First-principles data

We ran r2SCAN+rVV10 on Bi₂AcTl₃Te₆ [C2/m, no. 12] and found that its ⟨V_Bader⟩(Tl) is 32.3 Å3, its ⟨V_Bader⟩(Bi) is 27.2 Å3, its ⟨V_Bader⟩(Ac) is 27.7 Å3 and its ⟨V_Bader⟩(Te) is 43.0 Å3. We ran r2SCAN on La2PdAl4Ge2 [I4/mmm] and found that its ⟨V_Bader⟩(La) is 24.3 Å3, its ⟨V_Bader⟩(Pd) is 35.2 Å3, its ⟨V_Bader⟩(Al) is 10.9 Å3 and its ⟨V_Bader⟩(Ge) is 30.9 Å3.